Simulation summary

crystal  symmetry  system  theory  result  expt.
AlInCaSe4  I-4  +2% biaxial strain in the (100) plane  LDA  effective mass of electrons 0.24 m_0  -
Al4NiPtCu2  P4/mmm  -  PBEsol  density of states within about 0.4 eV of the Fermi energy 0.240 states/eV per atom  -
SnAu2Te3  Cmc21  -  r2SCAN  atomic volume 32.6 Å^3/atom  -
PbO (plumbous oxide)  Pnma  -  TASK  computed Eg 2.87 eV  PbO (α, P4/nmm): band gap = 1.96 eV (direct)